We ran r2SCAN on an O atom (bonded to 3 In; 3.80 Å from the defect) at interstitial H (charge +1; as a hydroxyl; nearest metals Ga at 2.4 Å, In at 2.6 Å, In at 2.7 Å, In at 2.9 Å and Ga at 3.1 Å) in non-crystalline In-Ga oxide of metal composition In:Ga = 1:2 (remark: not checked against measurements; a learned potential made the glass; without the cell's charged background, about 0.2 eV higher per unit of positive charge; with the core hole its sign may differ) and found that its O 1s binding energy shift in the initial-state approximation, relative to the O mean in the pristine film is -0.03 eV and its ΔEB(O 1s, initial state) with respect to the same site in the defect-free cell is 0.01 eV.
When an O atom (bonded to 1 Ga and 3 Zn; 2.50 Å from the defect) at an O vacancy with one H 2.2 Å away (charge -1; as H on metal; the missing O was bonded to 2 Ga and 1 Zn; the metals nearest to the vacant site are Ga at 1.6 Å, Zn at 1.7 Å, Ga at 2.7 Å, Zn at 3.1 Å and Zn at 3.2 Å) in amorphous indium gallium zinc oxide with an atomic ratio of In:Ga:Zn = 1:1:2 is calculated with r2SCAN (remark: not checked against measurements; a learned potential made the glass; metals trap two of the electrons, and in HSE06 such forms are almost never as stable as charge +1; includes a lasting rearrangement of the glass; without the cell's charged background, about 0.2 eV higher per unit of positive charge; with the core hole its sign may differ), the O 1s binding energy shift in the initial-state approximation, relative to the O mean in the pristine film is 0.12 eV and the ΔEB(O 1s, initial state) with respect to the same site in the defect-free cell is -0.45 eV.
When an O atom (bonded to 4 Zn; 3.29 Å from the defect) at an O vacancy holding one H (charge -1; as H on metal; the missing O was bonded to 2 In and 2 Zn; nearest metals Zn at 1.9 Å, In at 2.1 Å, In at 2.3 Å, Zn at 2.7 Å and Zn at 3.2 Å) in non-crystalline In-Zn oxide of metal composition In:Zn = 1:2 is calculated with r2SCAN (remark: not checked against measurements; a learned potential made the glass; it may ionize in a larger cell; metals trap two of the electrons, and in HSE06 such forms are almost never as stable as charge +1; without the cell's charged background, about 0.2 eV higher per unit of positive charge; with the core hole its sign may differ), the O 1s binding energy shift in the initial-state approximation, relative to the O mean in the pristine film is -0.11 eV and the ΔEB(O 1s, initial state) with respect to the same site in the defect-free cell is 0.07 eV.
When an O atom (bonded to 1 In and 2 Ga; 3.06 Å from the defect) at an O vacancy holding two H (charge +2; as one H on metal and a hydroxyl; the missing O was bonded to 3 Ga; nearest metals Ga at 1.8 Å, Ga at 2.1 Å, Ga at 2.1 Å, Ga at 3.1 Å and Ga at 3.6 Å) in non-crystalline In-Ga oxide of metal composition In:Ga = 1:5 is calculated with r2SCAN (remark: not checked against measurements; a learned potential made the glass; without the cell's charged background, about 0.2 eV higher per unit of positive charge; with the core hole its sign may differ), the O 1s binding energy shift in the initial-state approximation, relative to the O mean in the pristine film is 0.12 eV and the ΔEB(O 1s, initial state) with respect to the same site in the defect-free cell is 0.05 eV.
We ran r2SCAN on an O atom (bonded to 2 In and 2 Zn; 2.90 Å from the defect) at an O vacancy holding one H (charge -1; as H on metal; the missing O was bonded to 4 Zn; nearest metals Zn at 1.9 Å, Zn at 1.9 Å, Zn at 2.0 Å, Zn at 2.5 Å and In at 3.0 Å) in non-crystalline In-Zn oxide of metal composition In:Zn = 1:5 (remark: not checked against measurements; a learned potential made the glass; it may ionize in a larger cell; metals trap two of the electrons, and in HSE06 such forms are almost never as stable as charge +1; without the cell's charged background, about 0.2 eV higher per unit of positive charge; with the core hole its sign may differ) and found that its O 1s binding energy shift in the initial-state approximation, relative to the O mean in the pristine film is -0.08 eV and its ΔEB(O 1s, initial state) with respect to the same site in the defect-free cell is -0.03 eV.
When an O atom (bonded to 3 Ga; 3.73 Å from the defect) at an O vacancy holding two H (charge +2; as one H on metal and a hydroxyl; the missing O was bonded to 2 Ga and 1 Zn; nearest metals Zn at 1.7 Å, Ga at 1.8 Å, Ga at 3.1 Å, Ga at 3.3 Å and Ga at 3.3 Å) in non-crystalline Ga-Zn oxide of metal composition Ga:Zn = 2:1 is calculated with r2SCAN (remark: not checked against measurements; a learned potential made the glass; includes a lasting rearrangement of the glass; without the cell's charged background, about 0.2 eV higher per unit of positive charge; with the core hole its sign may differ), the O 1s binding energy shift in the initial-state approximation, relative to the O mean in the pristine film is -0.03 eV and the ΔEB(O 1s, initial state) with respect to the same site in the defect-free cell is -0.09 eV.
We ran r2SCAN on an O atom (bonded to 1 Ga and 3 Zn; 3.39 Å from the defect) at an O vacancy (charge +2; the missing O was bonded to 2 Ga and 2 Zn; nearest metals Ga at 2.1 Å, Zn at 2.2 Å, Zn at 2.5 Å, Ga at 2.6 Å and Ga at 3.4 Å) in amorphous indium gallium zinc oxide with an atomic ratio of In:Ga:Zn = 1:2:1 (remark: not checked against measurements; a learned potential made the glass; without the cell's charged background, about 0.2 eV higher per unit of positive charge; with the core hole its sign may differ) and found that its O 1s binding energy shift in the initial-state approximation, relative to the O mean in the pristine film is 1.07 eV and its ΔEB(O 1s, initial state) with respect to the same site in the defect-free cell is 0.04 eV.
We ran r2SCAN on an O atom (bonded to 4 In; 3.16 Å from the defect) at an O vacancy holding two H (charge +2; as one H on metal and a hydroxyl; the missing O was bonded to 4 In; nearest metals In at 2.1 Å, In at 2.2 Å, In at 2.5 Å, In at 2.6 Å and Ga at 3.6 Å) in non-crystalline In-Ga oxide of metal composition In:Ga = 2:1 (remark: not checked against measurements; a learned potential made the glass; without the cell's charged background, about 0.2 eV higher per unit of positive charge; with the core hole its sign may differ) and found that its O 1s binding energy shift in the initial-state approximation, relative to the O mean in the pristine film is 0.39 eV and its ΔEB(O 1s, initial state) with respect to the same site in the defect-free cell is 0.17 eV.
When an O atom (bonded to 3 In; 3.57 Å from the defect) at an O vacancy holding one H (charge +1; as H on metal; the missing O was bonded to 2 In and 1 Ga; nearest metals In at 1.8 Å, In at 2.2 Å, Ga at 2.8 Å, In at 3.2 Å and In at 3.6 Å) in amorphous indium gallium zinc oxide with an atomic ratio of In:Ga:Zn = 10:1:1 is calculated with r2SCAN (remark: not checked against measurements; a learned potential made the glass; without the cell's charged background, about 0.2 eV higher per unit of positive charge; with the core hole its sign may differ), the O 1s binding energy shift in the initial-state approximation, relative to the O mean in the pristine film is -0.06 eV and the ΔEB(O 1s, initial state) with respect to the same site in the defect-free cell is 0.07 eV.
We ran r2SCAN on an O atom (bonded to 2 Ga and 2 Zn; 1.85 Å from the defect) at an O vacancy holding one H (charge -1; as H on metal; the missing O was bonded to 3 Ga; nearest metals Ga at 1.5 Å, Ga at 1.9 Å, Ga at 2.0 Å, Zn at 2.5 Å and Zn at 3.4 Å) in non-crystalline Ga-Zn oxide of metal composition Ga:Zn = 1:2 (remark: not checked against measurements; a learned potential made the glass; it may ionize in a larger cell; metals trap two of the electrons, and in HSE06 such forms are almost never as stable as charge +1; without the cell's charged background, about 0.2 eV higher per unit of positive charge; with the core hole its sign may differ) and found that its O 1s binding energy shift in the initial-state approximation, relative to the O mean in the pristine film is 0.01 eV and its ΔEB(O 1s, initial state) with respect to the same site in the defect-free cell is -0.18 eV.
We ran r2SCAN on an O atom (bonded to 2 In and 1 Zn; 3.61 Å from the defect) at an O vacancy (charge +2; the missing O was bonded to 1 In, 2 Ga and 1 Zn; nearest metals In at 2.3 Å, Ga at 2.3 Å, Ga at 2.4 Å, Zn at 2.9 Å and Ga at 3.0 Å) in amorphous indium gallium zinc oxide with an atomic ratio of In:Ga:Zn = 3:2:1 (remark: not checked against measurements; a learned potential made the glass; without the cell's charged background, about 0.2 eV higher per unit of positive charge; with the core hole its sign may differ) and found that its O 1s binding energy shift in the initial-state approximation, relative to the O mean in the pristine film is 0.00 eV and its ΔEB(O 1s, initial state) with respect to the same site in the defect-free cell is 0.20 eV.
When an O atom (bonded to 1 In, 2 Ga and 1 Zn; to 1 In and 2 Ga without the defect; 2.64 Å from the defect) at interstitial H (charge -1; as H on metal; nearest metals Ga at 1.7 Å, Zn at 1.7 Å, Ga at 2.5 Å, In at 3.5 Å and In at 3.6 Å) in amorphous indium gallium zinc oxide with an atomic ratio of In:Ga:Zn = 2:3:1 is calculated with r2SCAN (remark: not checked against measurements; a learned potential made the glass; usually not the lowest form at this charge; includes a lasting rearrangement of the glass; without the cell's charged background, about 0.2 eV higher per unit of positive charge; with the core hole its sign may differ), the O 1s binding energy shift in the initial-state approximation, relative to the O mean in the pristine film is 0.01 eV and the ΔEB(O 1s, initial state) with respect to the same site in the defect-free cell is 0.57 eV.
When an O atom (bonded to 2 Ga and 1 Zn; 2.78 Å from the defect) at an O vacancy (charge +2; the missing O was bonded to 2 Ga and 1 Zn; nearest metals Zn at 2.1 Å, Ga at 2.4 Å, Ga at 2.6 Å, Ga at 2.9 Å and Ga at 3.2 Å) in non-crystalline Ga-Zn oxide of metal composition Ga:Zn = 5:1 is calculated with r2SCAN (remark: not checked against measurements; a learned potential made the glass; without the cell's charged background, about 0.2 eV higher per unit of positive charge; with the core hole its sign may differ), the O 1s binding energy shift in the initial-state approximation, relative to the O mean in the pristine film is 0.13 eV and the ΔEB(O 1s, initial state) with respect to the same site in the defect-free cell is 0.29 eV.
We ran r2SCAN on an O atom (bonded to 1 In and 3 Zn; 3.67 Å from the defect) at interstitial H (charge -1; as H on metal; nearest metals In at 1.9 Å, In at 2.0 Å, In at 2.9 Å, Zn at 3.1 Å and Zn at 3.4 Å) in non-crystalline In-Zn oxide of metal composition In:Zn = 5:1 (remark: not checked against measurements; a learned potential made the glass; usually not the lowest form at this charge; without the cell's charged background, about 0.2 eV higher per unit of positive charge; with the core hole its sign may differ) and found that its O 1s binding energy shift in the initial-state approximation, relative to the O mean in the pristine film is 0.05 eV and its ΔEB(O 1s, initial state) with respect to the same site in the defect-free cell is -0.04 eV.
We ran r2SCAN on an O atom (bonded to 4 Zn; 2.80 Å from the defect) at an O vacancy holding one H (charge +1; as H on metal; the missing O was bonded to 2 Ga and 2 Zn; nearest metals Zn at 1.8 Å, Ga at 1.9 Å, Ga at 2.4 Å, Zn at 2.4 Å and Ga at 3.5 Å) in amorphous indium gallium zinc oxide with an atomic ratio of In:Ga:Zn = 1:3:6 (remark: not checked against measurements; a learned potential made the glass; without the cell's charged background, about 0.2 eV higher per unit of positive charge; with the core hole its sign may differ) and found that its O 1s binding energy shift in the initial-state approximation, relative to the O mean in the pristine film is 0.08 eV and its ΔEB(O 1s, initial state) with respect to the same site in the defect-free cell is 0.02 eV.
We ran r2SCAN on an O atom (bonded to 4 In; 2.80 Å from the defect) at an O vacancy holding two H (charge +2; as one H on metal and a hydroxyl; the missing O was bonded to 4 In; nearest metals In at 2.2 Å, In at 2.2 Å, In at 2.2 Å, In at 2.7 Å and In at 3.8 Å) in amorphous In-Ga oxide (In:Ga = 3:1) (remark: not checked against measurements; a learned potential made the glass; without the cell's charged background, about 0.2 eV higher per unit of positive charge; with the core hole its sign may differ) and found that its O 1s binding energy shift in the initial-state approximation, relative to the O mean in the pristine film is 0.44 eV and its ΔEB(O 1s, initial state) with respect to the same site in the defect-free cell is 0.53 eV.
When an O atom (bonded to 3 Ga; 2.63 Å from the defect) at an O vacancy (charge +2; the missing O was bonded to 3 Ga; nearest metals Ga at 2.1 Å, Ga at 2.1 Å, Ga at 2.2 Å, Ga at 3.1 Å and Ga at 3.1 Å) in amorphous Ga2O3 is calculated with r2SCAN (remark: not checked against measurements; a learned potential made the glass; without the cell's charged background, about 0.2 eV higher per unit of positive charge; with the core hole its sign may differ), the O 1s binding energy shift in the initial-state approximation, relative to the O mean in the pristine film is 0.62 eV and the ΔEB(O 1s, initial state) with respect to the same site in the defect-free cell is 0.68 eV.
When an O atom (bonded to 3 In and 1 Zn; 2.50 Å from the defect) at an O vacancy holding two H (charge +2; as one H on metal and a hydroxyl; the missing O was bonded to 1 In and 3 Zn; nearest metals In at 1.9 Å, Zn at 2.2 Å, Zn at 2.2 Å, Zn at 2.3 Å and In at 3.3 Å) in non-crystalline In-Zn oxide of metal composition In:Zn = 1:3 is calculated with r2SCAN (remark: not checked against measurements; a learned potential made the glass; without the cell's charged background, about 0.2 eV higher per unit of positive charge; with the core hole its sign may differ), the O 1s binding energy shift in the initial-state approximation, relative to the O mean in the pristine film is 0.23 eV and the ΔEB(O 1s, initial state) with respect to the same site in the defect-free cell is 0.30 eV.
We ran r2SCAN on an O atom (bonded to 3 In and 1 Zn; 2.89 Å from the defect) at an O vacancy holding two H (charge 0; as two H on metals; the missing O was bonded to 3 In; nearest metals In at 2.1 Å, In at 2.2 Å, In at 2.2 Å, In at 3.0 Å and In at 3.4 Å) in amorphous indium gallium zinc oxide with an atomic ratio of In:Ga:Zn = 4:1:1 (remark: not checked against measurements; a learned potential made the glass; with the core hole its sign may differ) and found that its O 1s binding energy shift in the initial-state approximation, relative to the O mean in the pristine film is 0.28 eV and its ΔEB(O 1s, initial state) with respect to the same site in the defect-free cell is -0.01 eV.
When an O atom (bonded to 2 In and 2 Zn; 3.43 Å from the defect) at an O vacancy holding two H (charge +2; as one H on metal and a hydroxyl; the missing O was bonded to 1 In and 2 Zn; nearest metals Zn at 1.9 Å, Zn at 2.0 Å, In at 2.2 Å, Zn at 2.7 Å and Zn at 3.1 Å) in amorphous indium gallium zinc oxide with an atomic ratio of In:Ga:Zn = 5:1:6 is calculated with r2SCAN (remark: not checked against measurements; a learned potential made the glass; without the cell's charged background, about 0.2 eV higher per unit of positive charge; with the core hole its sign may differ), the O 1s binding energy shift in the initial-state approximation, relative to the O mean in the pristine film is -0.27 eV and the ΔEB(O 1s, initial state) with respect to the same site in the defect-free cell is -0.31 eV.
We ran r2SCAN on an O atom (bonded to 1 In and 2 Ga; 2.89 Å from the defect) at an O vacancy (charge +2; the missing O was bonded to 1 In and 2 Ga; nearest metals Ga at 1.9 Å, Ga at 2.1 Å, In at 2.4 Å, In at 3.4 Å and In at 3.6 Å) in non-crystalline In-Ga oxide of metal composition In:Ga = 1:1 (remark: not checked against measurements; a learned potential made the glass; without the cell's charged background, about 0.2 eV higher per unit of positive charge; with the core hole its sign may differ) and found that its O 1s binding energy shift in the initial-state approximation, relative to the O mean in the pristine film is 0.28 eV and its ΔEB(O 1s, initial state) with respect to the same site in the defect-free cell is 0.34 eV.
When an O atom (bonded to 1 Ga and 3 Zn; 3.12 Å from the defect) at an O vacancy with one H 2.2 Å away (charge -1; as H on metal; the missing O was bonded to 1 Ga and 3 Zn; the metals nearest to the vacant site are Zn at 1.5 Å, Zn at 1.9 Å, Zn at 2.1 Å, Ga at 2.3 Å and Ga at 3.4 Å) in amorphous Ga-Zn oxide (Ga:Zn = 1:1) is calculated with r2SCAN (remark: not checked against measurements; a learned potential made the glass; the structure isn't a minimum in HSE06; metals trap two of the electrons; without the cell's charged background, about 0.2 eV higher per unit of positive charge; with the core hole its sign may differ), the O 1s binding energy shift in the initial-state approximation, relative to the O mean in the pristine film is -0.05 eV and the ΔEB(O 1s, initial state) with respect to the same site in the defect-free cell is 0.04 eV.
When an O atom (bonded to 2 In, 1 Ga and 1 Zn; 2.94 Å from the defect) at an O vacancy (charge +2; the missing O was bonded to 2 In, 1 Ga and 1 Zn; nearest metals In at 2.1 Å, Ga at 2.4 Å, In at 2.7 Å, Zn at 2.7 Å and In at 3.5 Å) in amorphous indium gallium zinc oxide with an atomic ratio of In:Ga:Zn = 2:1:1 is calculated with r2SCAN (remark: not checked against measurements; a learned potential made the glass; without the cell's charged background, about 0.2 eV higher per unit of positive charge; with the core hole its sign may differ), the O 1s binding energy shift in the initial-state approximation, relative to the O mean in the pristine film is 0.67 eV and the ΔEB(O 1s, initial state) with respect to the same site in the defect-free cell is 0.28 eV.
We ran r2SCAN on an O atom (of a hydroxyl; neighbours In at 2.20 Å (which has 5 O), In at 2.27 Å (4 O), In at 2.27 Å (6 O); H at 1.028 Å; 1.03 Å from the defect) at interstitial H (charge -1; as a hydroxyl; nearest metals In at 2.5 Å, In at 2.6 Å, In at 2.8 Å, In at 2.9 Å and In at 3.3 Å) in amorphous In2O3 (remark: not checked against measurements; a learned potential made the glass; it may ionize in a larger cell; metals trap two of the electrons, and in HSE06 such forms are almost never as stable as charge +1; without the cell's charged background, about 0.2 eV higher per unit of positive charge; with the core hole its sign may differ) and found that its O 1s binding energy shift in the initial-state approximation, relative to the O mean in the pristine film is 0.47 eV and its ΔEB(O 1s, initial state) with respect to the same site in the defect-free cell is 0.24 eV.
We ran r2SCAN on an O atom (bonded to 3 In and 1 Zn; 2.70 Å from the defect) at an O vacancy (charge +2; the missing O was bonded to 2 In and 2 Zn; nearest metals In at 2.1 Å, Zn at 2.4 Å, In at 2.6 Å, Zn at 2.8 Å and Zn at 2.8 Å) in amorphous indium gallium zinc oxide with an atomic ratio of In:Ga:Zn = 5:1:3 (remark: not checked against measurements; a learned potential made the glass; includes a lasting rearrangement of the glass; without the cell's charged background, about 0.2 eV higher per unit of positive charge; with the core hole its sign may differ) and found that its O 1s binding energy shift in the initial-state approximation, relative to the O mean in the pristine film is 0.37 eV and its ΔEB(O 1s, initial state) with respect to the same site in the defect-free cell is 0.28 eV.
We ran r2SCAN on an O atom (bonded to 1 In, 1 Ga and 1 Zn; 2.87 Å from the defect) at an O vacancy holding one H (charge +1; as H on metal; the missing O was bonded to 1 Ga and 2 Zn; nearest metals Ga at 1.8 Å, Zn at 1.9 Å, Zn at 2.1 Å, Zn at 2.9 Å and Ga at 3.3 Å) in amorphous indium gallium zinc oxide with an atomic ratio of In:Ga:Zn = 2:1:3 (remark: not checked against measurements; a learned potential made the glass; without the cell's charged background, about 0.2 eV higher per unit of positive charge; with the core hole its sign may differ) and found that its O 1s binding energy shift in the initial-state approximation, relative to the O mean in the pristine film is 0.01 eV and its ΔEB(O 1s, initial state) with respect to the same site in the defect-free cell is 0.30 eV.
When an O atom (bonded to 3 In; 2.95 Å from the defect) at an O vacancy with one H 2.5 Å away (charge -1; as H on metal; the missing O was bonded to 4 In; the metals nearest to the vacant site are In at 1.9 Å, In at 2.0 Å, In at 2.5 Å, In at 2.7 Å and Ga at 3.6 Å) in InGaZnO4 (amorphous, low density, 5.53 g/cm³) is calculated with r2SCAN (remark: not checked against measurements; a learned potential made the glass; metals trap two of the electrons, and in HSE06 such forms are almost never as stable as charge +1; includes a lasting rearrangement of the glass; without the cell's charged background, about 0.2 eV higher per unit of positive charge; with the core hole its sign may differ), the O 1s binding energy shift in the initial-state approximation, relative to the O mean in the pristine film is -0.84 eV and the ΔEB(O 1s, initial state) with respect to the same site in the defect-free cell is -0.55 eV.
When an O atom (bonded to 1 In and 2 Ga; 2.83 Å from the defect) at an O vacancy holding one H (charge -1; as H on metal; the missing O was bonded to 1 In, 1 Ga and 2 Zn; nearest metals Zn at 1.9 Å, Zn at 2.0 Å, Ga at 2.2 Å, In at 2.2 Å and Ga at 3.4 Å) in amorphous indium gallium zinc oxide with an atomic ratio of In:Ga:Zn = 1:4:1 is calculated with r2SCAN (remark: not checked against measurements; a learned potential made the glass; metals trap two of the electrons, and in HSE06 such forms are almost never as stable as charge +1; includes a lasting rearrangement of the glass; without the cell's charged background, about 0.2 eV higher per unit of positive charge; with the core hole its sign may differ), the O 1s binding energy shift in the initial-state approximation, relative to the O mean in the pristine film is 0.52 eV and the ΔEB(O 1s, initial state) with respect to the same site in the defect-free cell is -0.06 eV.
We ran r2SCAN on an O atom (bonded to 2 In and 2 Zn; to 1 In and 3 Zn without the defect; 2.98 Å from the defect) at interstitial H (charge -1; as H on metal; nearest metals Zn at 1.6 Å, Zn at 1.7 Å, In at 2.9 Å, In at 3.3 Å and Zn at 3.6 Å) in amorphous In-Zn oxide (In:Zn = 2:1) (remark: not checked against measurements; a learned potential made the glass; usually not the lowest form at this charge; includes a lasting rearrangement of the glass; without the cell's charged background, about 0.2 eV higher per unit of positive charge; with the core hole its sign may differ) and found that its O 1s binding energy shift in the initial-state approximation, relative to the O mean in the pristine film is 0.05 eV and its ΔEB(O 1s, initial state) with respect to the same site in the defect-free cell is 0.11 eV.
We ran r2SCAN on an O atom (bonded to 4 In; 2.86 Å from the defect) at an O vacancy holding one H (charge -1; as H on metal; the missing O was bonded to 2 In, 1 Ga and 1 Zn; nearest metals Zn at 2.0 Å, Ga at 2.1 Å, In at 2.3 Å, In at 2.5 Å and In at 3.2 Å) in amorphous indium gallium zinc oxide with an atomic ratio of In:Ga:Zn = 3:1:1 (remark: not checked against measurements; a learned potential made the glass; it may ionize in a larger cell; metals trap two of the electrons, and in HSE06 such forms are almost never as stable as charge +1; without the cell's charged background, about 0.2 eV higher per unit of positive charge; with the core hole its sign may differ) and found that its O 1s binding energy shift in the initial-state approximation, relative to the O mean in the pristine film is 0.43 eV and its ΔEB(O 1s, initial state) with respect to the same site in the defect-free cell is -0.08 eV.
We ran r2SCAN on an O atom (bonded to 2 In and 2 Zn; 2.85 Å from the defect) at an O vacancy holding one H (charge +1; as H on metal; the missing O was bonded to 1 In and 3 Zn; nearest metals Zn at 2.0 Å, In at 2.2 Å, Zn at 2.3 Å, In at 3.0 Å and Zn at 3.1 Å) in non-crystalline In-Zn oxide of metal composition In:Zn = 1:1 (remark: not checked against measurements; a learned potential made the glass; includes a lasting rearrangement of the glass; without the cell's charged background, about 0.2 eV higher per unit of positive charge; with the core hole its sign may differ) and found that its O 1s binding energy shift in the initial-state approximation, relative to the O mean in the pristine film is 0.01 eV and its ΔEB(O 1s, initial state) with respect to the same site in the defect-free cell is 0.22 eV.